Calculated properties

Crystal & Case & Theory & Remark & ΔE$_{B}$(Ru 3d5/2) relative to the substrate line [eV] & Ru 3d5/2 core-level shift excluding final-state screening, relative to the same line of the substrate [eV] & Final-state (screening) contribution to the Ru 3d5/2 binding energy shift from the substrate line [eV] \\
\hline
bare, unpassivated (110) RuAl & surface Ru atom (bonded to H, 6 Al and 4 Ru; level with the adsorbate-free surface's top heavy atom) beside reacted HCOOH (split into CHO2 (on Al and Ru) and H (on Ru)), surface coverage 1.00 nm⁻² & r2SCAN ΔSCF on r2SCAN+rVV10 geometries & its lab check passed, but had no case like this; other products may be lower & -0.07 & 0.06 & -0.13 \\